Simulation summary

Within HSE06, a Rh dopant on a Ge site (Rh_Ge) in rutile germanium dioxide (P4₂/mnm, No. 136) (total magnetization (μB): 1 for q = 0, 0 for q = -1) (remark: such values missed their lab check) is found to have a Franck–Condon shift d_FC in charge state 0, from the geometry of charge state -1 of 0.73 eV, an electron–phonon coupling strength (Huang–Rhys factor) in charge state 0, from the geometry of charge state -1 of 9.2, an effective phonon energy ħΩ in charge state 0, along the 0/-1 configuration coordinate of 72 meV, a Franck–Condon shift d_FC in charge state -1, from the geometry of charge state 0 of 0.74 eV, an electron–phonon coupling strength (Huang–Rhys factor) in charge state -1, from the geometry of charge state 0 of 9.2 and an effective phonon energy ħΩ in charge state -1, along the 0/-1 configuration coordinate of 74 meV.
Na on Al's site in α-Al2O3 (R-3c) (net spin 3 μB at charge +1 and 2 μB at charge 0) was studied in DD-r2SCAN (remark: the spin is unsure; such values missed their lab check), where its Franck–Condon shift d_FC in charge state +1, from the geometry of charge state 0 equals 1.49 eV, its electron–phonon coupling strength (Huang–Rhys factor) in charge state +1, from the geometry of charge state 0 equals 21, its effective phonon energy ħΩ in charge state +1, along the +1/0 configuration coordinate equals 64 meV, its Franck–Condon shift d_FC in charge state 0, from the geometry of charge state +1 equals 1.63 eV, its electron–phonon coupling strength (Huang–Rhys factor) in charge state 0, from the geometry of charge state +1 equals 22 and its effective phonon energy ħΩ in charge state 0, along the +1/0 configuration coordinate equals 68 meV.
Within DD-r2SCAN, the C–Sn complex (Cᵢ–Sn_Si) in c-silicon (total magnetization (μB): 1 for q = +1, 0 for q = 0) (remark: such values missed their lab check) is found to have a Franck–Condon shift d_FC in charge state +1, from the geometry of charge state 0 of 0.10 eV, an electron–phonon coupling strength (Huang–Rhys factor) in charge state +1, from the geometry of charge state 0 of 3.4, an effective phonon energy ħΩ in charge state +1, along the +1/0 configuration coordinate of 29 meV, a Franck–Condon shift d_FC in charge state 0, from the geometry of charge state +1 of 0.10 eV, an electron–phonon coupling strength (Huang–Rhys factor) in charge state 0, from the geometry of charge state +1 of 3.5 and an effective phonon energy ħΩ in charge state 0, along the +1/0 configuration coordinate of 30 meV.
The H–Sn complex (Hᵢ–Sn_Ga) in α-gallium nitride (total magnetic moment 0 μB for q = +2 and 1 μB for q = +1, metastable configuration at q = +2) was studied in HSE06 (remark: one charge is never the lowest (negative U); the pair isn't bound at some charges; from an extrapolated curve; such values missed their lab check), where its Franck–Condon shift d_FC in charge state +1, from the geometry of charge state +2 equals 1.83 eV.
Within HISS, substitutional Cl (Cl_C) in cubic diamond (carbon) (total magnetization (μB): 2 for q = -1, 1 for q = -2) (remark: such values missed their lab check) is found to have a Franck–Condon shift d_FC in charge state -1, from the geometry of charge state -2 of 0.20 eV, an electron–phonon coupling strength (Huang–Rhys factor) in charge state -1, from the geometry of charge state -2 of 2.7, an effective phonon energy ħΩ in charge state -1, along the -1/-2 configuration coordinate of 74 meV, a Franck–Condon shift d_FC in charge state -2, from the geometry of charge state -1 of 0.23 eV, an electron–phonon coupling strength (Huang–Rhys factor) in charge state -2, from the geometry of charge state -1 of 2.9 and an effective phonon energy ħΩ in charge state -2, along the -1/-2 configuration coordinate of 78 meV.
Within HISS, the vacancy–Y complex (Vac_O–Y_Zr) in HZO (Pc, No. 7) (1Hf+2Zr-coordinated O site (mean 2.11 Å), net spin polarization 0 μB in the -1 charge state and 1 μB in the -2 charge state, -1 state taken in its metastable configuration) (remark: one charge is never the lowest (negative U); the pair isn't bound at some charges; such values missed their lab check) is found to have a Franck–Condon shift d_FC in charge state -1, from the geometry of charge state -2 of 0.96 eV, an electron–phonon coupling strength (Huang–Rhys factor) in charge state -1, from the geometry of charge state -2 of 24, an effective phonon energy ħΩ in charge state -1, along the -1/-2 configuration coordinate of 33 meV, a Franck–Condon shift d_FC in charge state -2, from the geometry of charge state -1 of 0.83 eV, an electron–phonon coupling strength (Huang–Rhys factor) in charge state -2, from the geometry of charge state -1 of 21 and an effective phonon energy ħΩ in charge state -2, along the -1/-2 configuration coordinate of 32 meV.
The Fe interstitial (Feᵢ) in baddeleyite-type hafnium oxide (total magnetization (μB): 2 for q = 0, 1 for q = -1) was studied in HISS (remark: such values missed their lab check), where its Franck–Condon shift d_FC in charge state 0, from the geometry of charge state -1 equals 0.84 eV, its electron–phonon coupling strength (Huang–Rhys factor) in charge state 0, from the geometry of charge state -1 equals 29, its effective phonon energy ħΩ in charge state 0, along the 0/-1 configuration coordinate equals 22 meV, its Franck–Condon shift d_FC in charge state -1, from the geometry of charge state 0 equals 0.91 eV, its electron–phonon coupling strength (Huang–Rhys factor) in charge state -1, from the geometry of charge state 0 equals 27 and its effective phonon energy ħΩ in charge state -1, along the 0/-1 configuration coordinate equals 26 meV.
Within r²SCAN, the vacancy–Zn complex (Vac_In–Zn_In) in cubic indium oxide (6-fold O-coordinated In site (mean distance 2.18 Å) and 6-fold O-coordinated In site (mean distance 2.19 Å), total magnetic moment 0 μB for q = -2 and 1 μB for q = -3, metastable configuration for q = -2) (remark: one charge is never the lowest (negative U); a lower electronic state was found; the pair isn't bound at some charges; from an extrapolated curve; such values missed their lab check) is found to have a Franck–Condon shift d_FC in charge state -3, from the geometry of charge state -2 of 3.51 eV.